Computed values

formula	system	theory	remark	result
Au_3 on clean Ge(100)-p(2×2) with buckled dimers	lowest-energy geometry found, no chemical reaction with the support	rev-vdW-DF2	the same calculation in r2SCAN+rVV10 missed its lab check; may include a change of the surface itself; an atom lies within the surface; rests on an intact structure that is metastable against reacting with the surface; a cluster reacted with the surface in this method	E_b = [n E_adatom/slab − E_cluster/slab − (n − 1) E_slab]/n 0.25 eV; E_detach (one atom to an isolated adatom) 0.44 eV; excess energy per atom relative to the bulk metal 0.38 eV; per-atom atomization energy of the supported cluster, to free atoms and the bare surface 2.99 eV
titanium cluster (n = 4) on a bare WC(0001) substrate with an tungsten-terminated surface	lowest-energy geometry found, no chemical reaction with the support	GGA-PBEsol	the same calculation in r2SCAN+rVV10 missed its lab check	E_b = [n E_adatom/slab − E_cluster/slab − (n − 1) E_slab]/n 0.48 eV; E_detach (one atom to an isolated adatom) 0.69 eV; excess energy per atom relative to the bulk metal 0.18 eV; per-atom atomization energy of the supported cluster, to free atoms and the bare surface 5.65 eV; dissociation energy into adsorbed 2-atom and 2-atom clusters 1.49 eV
a 4-atom Ir cluster on TiN(111), with a full layer of NH in the places of the next N	lowest form found, unreacted with the surface	RPBE	the same calculation in r2SCAN+rVV10 missed its lab check; rests on an intact structure that is metastable against reacting with the surface; an idealized termination	E_b = [n E_adatom/slab − E_cluster/slab − (n − 1) E_slab]/n 1.17 eV; E_detach (one atom to an isolated adatom) 2.05 eV; excess energy per atom relative to the bulk metal 3.00 eV; per-atom atomization energy of the supported cluster, to free atoms and the bare surface 3.53 eV; dissociation energy into adsorbed 2-atom and 2-atom clusters 2.17 eV
6-atom Ru cluster on hydroxylated α-Al2O3(0001), with 15.3 bridging OH per nm²	lowest-energy geometry found, no chemical reaction with the support	rev-vdW-DF2	the same calculation in r2SCAN+rVV10 missed its lab check; rests on an intact structure that is metastable against reacting with the surface	E_b = [n E_adatom/slab − E_cluster/slab − (n − 1) E_slab]/n 3.47 eV; E_detach (one atom to an isolated adatom) 5.03 eV
Ti2 cluster adsorbed on clean MgO(100)	lowest-energy geometry found, no chemical reaction with the support	rev-vdW-DF2	the same calculation in r2SCAN+rVV10 missed its lab check	E_b = [n E_adatom/slab − E_cluster/slab − (n − 1) E_slab]/n 0.88 eV; E_detach (one atom to an isolated adatom) 1.77 eV; excess energy per atom relative to the bulk metal 2.72 eV; per-atom atomization energy of the supported cluster, to free atoms and the bare surface 2.66 eV
Ru_n (n = 3) on an α-cristobalite SiO2(101) slab carrying 4.9 surface Si-CH3 units per nm²	lowest-energy geometry found, no chemical reaction with the support	rev-vdW-DF2	the same calculation in r2SCAN+rVV10 missed its lab check; rests on an intact structure that is metastable against reacting with the surface	E_b = [n E_adatom/slab − E_cluster/slab − (n − 1) E_slab]/n 2.03 eV; excess energy per atom relative to the bulk metal 4.22 eV; per-atom atomization energy of the supported cluster, to free atoms and the bare surface 2.94 eV
supported Bi_3 cluster on a single layer of MoS2	lowest-energy geometry found, no chemical reaction with the support	GGA-PBEsol	the same calculation in r2SCAN+rVV10 missed its lab check	E_b = [n E_adatom/slab − E_cluster/slab − (n − 1) E_slab]/n 1.69 eV; E_detach (one atom to an isolated adatom) 2.44 eV; per-atom atomization energy of the supported cluster, to free atoms and the bare surface 2.03 eV
Mo_6/h-BN monolayer	lowest-energy geometry found, no chemical reaction with the support	rev-vdW-DF2	the same calculation in r2SCAN+rVV10 missed its lab check	E_b = [n E_adatom/slab − E_cluster/slab − (n − 1) E_slab]/n 3.62 eV; E_detach (one atom to an isolated adatom) 5.23 eV; excess energy per atom relative to the bulk metal 2.88 eV; per-atom atomization energy of the supported cluster, to free atoms and the bare surface 3.88 eV; dissociation energy into adsorbed 4-atom and 2-atom clusters 5.32 eV; dissociation energy into adsorbed 3-atom and 3-atom clusters 6.38 eV
2-atom Rh cluster on β-Si3N4(0001) with 6.0 Si-H and 6.0 NH per nm²	best structure found, including reacted configurations	rev-vdW-DF2	the same calculation in r2SCAN+rVV10 missed its lab check; it reacts with the surface, and a lower structure may well be missing	E_b = [n E_adatom/slab − E_cluster/slab − (n − 1) E_slab]/n 0.76 eV; excess energy per atom relative to the bulk metal 2.08 eV; per-atom atomization energy of the supported cluster, to free atoms and the bare surface 4.03 eV
Ru_5 cluster adsorbed on Ru(0001)	lowest-energy geometry found, no chemical reaction with the support	r2SCAN+rVV10	this method missed its lab check	E_b = [n E_adatom/slab − E_cluster/slab − (n − 1) E_slab]/n 0.49 eV; excess energy per atom relative to the bulk metal 0.92 eV; per-atom atomization energy of the supported cluster, to free atoms and the bare surface 5.75 eV; dissociation energy into adsorbed 3-atom and 2-atom clusters 1.21 eV
a 3-atom Ir cluster on Si(100)-(2×1), with one NH2 and one H on each dimer, and every NH2 on the same side of the row	lowest form found, including any reaction with the surface	GGA-PBEsol	the same calculation in r2SCAN+rVV10 missed its lab check; an atom lies within the surface; may include a change of the surface itself; it reacts with the surface, and a lower structure may well be missing	E_b = [n E_adatom/slab − E_cluster/slab − (n − 1) E_slab]/n 0.45 eV
Cu3/Rh(111)	lowest-energy geometry found, no chemical reaction with the support	r2SCAN+rVV10	this method missed its lab check; the slab's magnetism may be an artefact; a cluster changed between flat and heaped in this method	E_b = [n E_adatom/slab − E_cluster/slab − (n − 1) E_slab]/n 0.29 eV; E_detach (one atom to an isolated adatom) 0.58 eV; excess energy per atom relative to the bulk metal 0.40 eV; per-atom atomization energy of the supported cluster, to free atoms and the bare surface 3.73 eV